We ran harmonic transition-state theory on optB88-vdW//rev-vdW-DF2 on the reaction Si3H8* → SiH3SiHSiH3* + H* on Si-terminated tetragonal MoSi2(112) precovered with 2.4 (CH3)3CN per nm² (1.65 nm² cell) (remark: the same calculation in rev-vdW-DF2 missed its lab check on clean surfaces' barriers; the barrier may be too low, as DFT didn't follow the whole path) and found that its lg(k<sub>fwd</sub>/s⁻¹) at 200 °C is 3.8, its lg(k<sub>fwd</sub>/s⁻¹) at 300 °C is 5.1, its lg(k<sub>fwd</sub>/s⁻¹) at 400 °C is 6.1 and its log10(reaction probability per collision from the gas) at 300 °C, site blocking by the layer ignored is -6.8.
We ran hybrid DFT (HSE06) on Mg on B's site next to interstitial H in BN (space group F-43m) (charge +1, spin 1/2, about Cs symmetry, nucleus: N with 4 B at 1.55 to 1.57 Å, 2.36 Å from the atom with the most spin, mean of 2 alike) (remark: probably depends on the cell's size) and found that its ¹⁴N Fermi contact hyperfine constant is 3.67 MHz, its dipolar hyperfine coupling T of ¹⁴N (A∥ = A<sub>iso</sub> + 2T) is 3.98 MHz, its ¹⁴N quadrupole coupling constant e²qQ/h is 0.49 MHz, its asymmetry of the EFG tensor is 0.09, its local spin population from Voronoi analysis is 0.061 electrons and its s contribution to the site's PAW-sphere spin magnetisation is 0.002 electrons.
When intergranular diffusion of C along the Σ9 (114)[1-10] symmetric tilt boundary in fcc Ir is calculated with RPBE (remark: the same calculation in r2SCAN missed its lab check), the E(substitutional C) − E(most stable C state there) is 1.17 eV and the energy of interstitial C above the most favourable C configuration there is 0.00 eV.
We ran hybrid DFT (HSE06) on a Te dopant on an O site in bixbyite indium sesquioxide (charge +1, spin 1/2, about C1 symmetry, nucleus: O with 4 In at 2.14 to 2.28 Å, 3.36 Å from the atom with the most spin) (remark: this charge is never the stable one) and found that its spin-up minus spin-down p occupation in the atom's PAW sphere is 0.043 electrons.